Computed values

At the DFT (LDA) level, ScAlN2 in P-4m2 (at 4.5 GPa) shows a volume of 12 Å³/atom.